Computed values

Crystal	Symmetry	System	Functional	Remark	Result
Fe4Ni5Pd4	-	slab model of the (100) surface, thickness t ≈ 9 Å (ordered-cell indices)	r²SCAN	-	work function 4.46 eV
AgPd8Zn2 (100)	C2/m	film thickness 6.5 Å	PBEsol	doubtful: the average over energy may be far from the value at the Fermi level itself, and can even change the other way	density of states within about 0.2 eV of the Fermi level 0.978 states/eV per atom
Mo2NbSe8V	Pmm2	-	rev-vdW-DF2	doubtful: it includes the strain energy of another functional's geometry	formation energy -0.71 eV/atom
CuInGe2O6	R3	-	BLYP	-	density of states within about 0.4 eV of the Fermi level 0.738 states/eV per atom
N6YZr5 (010)	C2/m	film thickness 9.7 Å	HSE06	doubtful: it includes the strain energy of another functional's geometry	surface energy 3.00 J/m2
La2Ni2Sn (100)	P4/mbm	film thickness 7.5 Å	HSE12	-	work function 2.43 eV
CaInVF6	P312	neutral F vacancy, 27-atom cell	CAM-B3LYP	doubtful	theoretical widest gap near the Fermi level 3.872 eV
AlCuNb (110)	I4mm	film thickness 4.1 Å	r²SCAN	-	surface energy 1.87 J/m2